Task: estimate the ωB97M-V//ωB97X-D3(BJ) result for the gas-phase ligand exchange Ru(C2H5)Cp(CO)2 + AlH3 → RuHCp(CO)2 + AlH2(C2H5) (remark: not checked against measurements).
Answer: reaction enthalpy at 298 K -60.3 kJ/mol, Gibbs energy of reaction at 100 °C and 1 bar -73.4 kJ/mol, Gibbs energy of reaction at 200 °C and 1 bar -77.0 kJ/mol, Gibbs energy of reaction at 300 °C and 1 bar -80.5 kJ/mol and Gibbs energy of reaction at 400 °C and 1 bar -84.1 kJ/mol

Task: estimate the ωB97M-V//ωB97X-D3(BJ) result for the gas-phase oxidative addition Ru(Me-amd)2(CO) + SiH4 → RuH(Me-amd)2(SiH3)(CO) (Me-amd: N,N'-dimethylacetamidinate) (remark: this method missed its lab check on transition metals' reaction enthalpies; a species has a lower, rearranged form; the bond is only partly broken in the product).
Answer: reaction enthalpy at 298 K -104.3 kJ/mol, Gibbs energy of reaction at 100 °C and 1 bar -40.5 kJ/mol, Gibbs energy of reaction at 200 °C and 1 bar -24.3 kJ/mol, Gibbs energy of reaction at 300 °C and 1 bar -8.4 kJ/mol and Gibbs energy of reaction at 400 °C and 1 bar 7.2 kJ/mol

Q: What does ωB97M(2)//PBE0-D3(BJ) give for the gas-phase reaction WO2HI → WO2 + HI (remark: not checked against measurements)?
A: The reaction enthalpy at 298 K is 374.1 kJ/mol.

Q: What does PBE0-D3(BJ) give for the gas-phase reaction CH3N(CH3)CHCH2 → CH3N(CH2)CHCH2 + H (remark: not checked against measurements)?
A: The reaction enthalpy at 298 K is 361.3 kJ/mol and the reaction entropy at 298 K and 1 bar is 117 J/(mol K).